monoclinic MgV2O6 (C2/m, no. 12), (110) surface, 9.8 Å thick layer by LAK => CBM depth below vacuum 5.0 eV